DFT results

ordered ReSSe0.5Te0.5 (P3m1)
functional: rev-vdW-DF2
lowest optical phonon at the zone centre (negative if imaginary): 13.94 cm⁻¹

Au2F6Ti (P-31m), using the Ag2TiF6 cell parameters
functional: PET-MAD-S 1.6+D3(BJ) (machine-learned potential)
lowest optical phonon at the zone centre (negative if imaginary): -67.97 cm⁻¹

InMoO4 (I4_1md)
functional: hybrid DFT (HSE06)
formation energy: -1.71 eV per atom

Cd7S2Se2Te3 (R3m), using the Hg7S2Se2Te3 cell parameters
functional: DFT (r2SCAN)
remark: without LO-TO splitting
highest zone-center phonon: 276 cm⁻¹

C3N2Ti6 (C2/m)
functional: PBEsol+DMFT
largest lasting moment of a d shell in the paramagnet: 0.075 μB
largest instantaneous moment of a d shell: 1.508 μB
mass enhancement of the quasiparticles: 1.127

K3NaTe4O10 (Pm)
functional: DFT (r2SCAN)
lowest optical phonon at the zone centre (negative if imaginary): -115.0 cm⁻¹
mean electronic relative permittivity: 2.913
long-wavelength refractive index (mean over directions): 1.707

AgGe2IrSr (I-4m2)
functional: hybrid DFT (HSE06)
density of states within about 0.2 eV of the Fermi level: 0.392 states/eV per atom

AlV (P2_1/m)
functional: MS-B86bl
formation energy: -0.26 eV per atom

CuSn (P2_1/m)
functional: SevenNet-l3i5 (machine-learned potential)
formation energy: 0.05 eV per atom

PbS4Sn2Zn (Cm), biaxial ε∥ = -1.5%, (100) plane
functional: hybrid DFT (HSE06)
theoretical smallest direct gap: 1.820 eV
energy relative to the unstrained cell: 1.809 meV/atom
mean in-plane stress, positive in tension: -0.758 GPa

W2S3Te (P3m1), +2% uniaxial strain along [11-20], other dimensions held
functional: r2SCAN+D3(BJ)
mean distance to the nearest neighbour: 2.461 Å
shortest distance from S to its first shell of neighbours: 2.405 Å
longest distance from S to its first shell of neighbours: 2.438 Å

HfLa2O6Zn (R-3)
functional: DFT (r2SCAN)
remark: doubtful
hole mass (harmonic mean over directions): 0.981 m_e